bare bixbyite In2O3(111), top In atom (originally bonded to 5 O) carrying 3 Cl and 2 THF (the surface has 3 H on its O atoms), 1.78 nm² cell by r2SCAN+rVV10 (remark: a state may be metastable) -> Bader charge of the In atom 1.86 e, total Bader charge of the ligands -1.85 e, outward displacement of the In atom 2.94 Å, length of the In atom's shortest bond to the surface 2.02 Å, number of the In atom's remaining bonds to the surface 1
clean AlN(11-20) slab, neutral In atom on Al's site, calculated in a cell of 1.07 square nanometers by r2SCAN+rVV10 (remark: charges from the smooth valence density) -> Bader charge of the In atom (in the top atomic layer) 1.46 e, Bader charge of the In atom (in the second atomic layer) 1.51 e, Bader charge of the In atom (in the third atomic layer) 1.51 e, Bader charge of the In atom (in the fourth atomic layer) 1.52 e, Bader charge of the In atom (in the fifth atomic layer) 1.52 e
InF₃(01-12) surface, top In atom (originally bonded to 6 F) carrying 3 hfac (the surface has 3 F fewer), simulation cell with a 1.17 nm² cross-section parallel to the surface by r2SCAN+rVV10 (remark: a state may be metastable; crowded by its periodic images) -> Bader charge of the In atom 2.17 e, total Bader charge of the ligands -2.11 e, outward displacement of the In atom 1.48 Å, length of the In atom's shortest bond to the surface 2.05 Å, number of the In atom's remaining bonds to the surface 3
gallium phosphide, In_Ga by DFT-r2SCAN -> Bader charge of the In atom (defect charge 0) 0.95 e
rutile germanium dioxide [#136], In_Ge by DFT-r2SCAN -> Bader charge of the In atom (defect charge -1) 2.07 e
4H-silicon carbide, In_Si, lattice site of multiplicity 2 and Wyckoff letter b, bonded to 4 C, bond lengths averaging 1.89 Å by DFT-r2SCAN -> Bader charge of the In atom (defect charge -1) 1.24 e
YAG (YAG), In_Y by DFT-r2SCAN (remark: this charge state isn't settled) -> Bader charge of the In atom (defect charge -2) 0.82 e
tetragonal BaTiO3 [P4mm], In on Ti's site by DFT-r2SCAN (remark: the perfect host is probably unstable at 0 K) -> Bader charge of the In atom (defect charge -1) 1.97 e